{"compound": "TiSn2S2Se4", "space_group": "#12", "system": "atomically thin sheet, 1-layer", "method": "r2SCAN+SOC", "computed smallest direct gap [eV]": 0.612}
{"compound": "TaWReS6", "space_group": "Cm", "system": "sheet, 1 layer", "method": "HSE12s+SOC", "computed smallest direct gap [eV]": 1.489}
{"compound": "(110)-oriented Bi3InTe6 surface", "space_group": "#36", "system": "9.6 Å thick layer", "method": "HISS", "computed smallest direct gap [eV]": 1.658}
{"compound": "(001)-oriented TlO4Br surface", "space_group": "#62", "system": "3.8 Å thick layer", "method": "sX-LDA", "computed smallest direct gap [eV]": 5.227}